{"compound": "CuGaO8Sn3", "space_group": "Cm", "system": "neutral Sn vacancy (VSn) (site 2 of 2), supercell of 26 atoms", "method": "DFT-PBEsol", "avg. 1NN radial relaxation around the defect (+ outward, − inward) [Å]": 0.217, "max. displacement of host atoms [Å]": 1.095}
{"compound": "NbRu3Ta5W3", "space_group": "Pm", "system": "neutral Ru vacancy (VRu) (site 1 of 3), supercell of 24 atoms", "method": "DFT-r2SCAN", "avg. 1NN radial relaxation around the defect (+ outward, − inward) [Å]": -0.045, "max. displacement of host atoms [Å]": 0.049}
{"compound": "Cu2ZnSiSe3Te", "space_group": "Cm", "system": "neutral Se vacancy (site 1 of 2), 32-atom cell", "method": "DFT-r2SCAN", "avg. 1NN radial relaxation around the defect (+ outward, − inward) [Å]": 0.311, "max. displacement of host atoms [Å]": 0.556}
{"compound": "Mg6Sn3Sr2", "space_group": "P31m", "system": "neutral Sn antisite on the Mg site (SnMg) (10-fold site), supercell of 33 atoms", "method": "DFT-r2SCAN", "avg. 1NN radial relaxation around the defect (+ outward, − inward) [Å]": 0.033, "max. displacement of host atoms [Å]": 0.084}
{"compound": "Pd6AuSn12", "space_group": "R-3", "system": "neutral Sn vacancy (4-fold site), 38-atom cell", "method": "DFT-r2SCAN", "avg. 1NN radial relaxation around the defect (+ outward, − inward) [Å]": 0.105, "max. displacement of host atoms [Å]": 0.266}
{"compound": "PtTa8", "space_group": "I4/mmm", "system": "neutral Pt antisite on the Ta site (PtTa) (8-fold site), supercell of 27 atoms", "method": "DFT-r2SCAN", "avg. 1NN radial relaxation around the defect (+ outward, − inward) [Å]": 0.018, "max. displacement of host atoms [Å]": 0.100}
{"compound": "MoCrC2", "space_group": "P-3m1", "system": "neutral Cr vacancy (site 2 of 2), 32-atom cell", "method": "DFT-r2SCAN", "avg. 1NN radial relaxation around the defect (+ outward, − inward) [Å]": 0.128, "max. displacement of host atoms [Å]": 0.130}
{"compound": "CGe7Si4Sn4", "space_group": "Pm", "system": "neutral Ge vacancy (VGe) (site 2 of 7), supercell of 32 atoms", "method": "DFT-PBEsol", "avg. 1NN radial relaxation around the defect (+ outward, − inward) [Å]": -0.489, "max. displacement of host atoms [Å]": 2.015}
{"compound": "Fe2IrCo2NiGa2", "space_group": "P-4m2", "system": "neutral Ni-on-Ga antisite, 32-atom cell", "method": "DFT-PBEsol", "avg. 1NN radial relaxation around the defect (+ outward, − inward) [Å]": -0.034, "max. displacement of host atoms [Å]": 0.087}
{"compound": "C2N2Nb3Ta5", "space_group": "P3m1", "system": "neutral Nb vacancy (VNb) (site 2 of 3), supercell of 48 atoms", "method": "DFT-r2SCAN", "avg. 1NN radial relaxation around the defect (+ outward, − inward) [Å]": 0.026, "max. displacement of host atoms [Å]": 0.070}
{"compound": "InScSe3Zn", "space_group": "Cmcm", "system": "neutral In vacancy (VIn), supercell of 36 atoms", "method": "DFT-r2SCAN", "avg. 1NN radial relaxation around the defect (+ outward, − inward) [Å]": 0.018, "max. displacement of host atoms [Å]": 0.261}
{"compound": "Fe2Ni3Pt3", "space_group": "Pmmm", "system": "neutral Pt antisite on the Fe site (PtFe), supercell of 32 atoms", "method": "DFT-r2SCAN", "avg. 1NN radial relaxation around the defect (+ outward, − inward) [Å]": 0.046, "max. displacement of host atoms [Å]": 0.081}